Calculated properties

Task: estimate the r²SCAN+rVV10 result for the reaction Si-H* + AlCl3 → Si-AlCl2* + HCl (ligand exchange on a hydrogen-ended surface) on H/Si$_{0.5}$Ge$_{0.5}$(100)-(2×1) with 1 H on every dimer atom (1.22 nm² cell) (remark: one random arrangement of the alloy).
Answer: R(H-Cl) in the transition-state geometry, new bond 1.43 angstrom, R(Al-Si) in the transition-state geometry, new bond 2.48 angstrom, d(Si–H) at the TS (bond cleaved) 2.15 angstrom, d(Al–Cl) at the TS (bond cleaved) 2.38 angstrom and lower bound on ν$_{imag}$ at the transition state 439 cm-1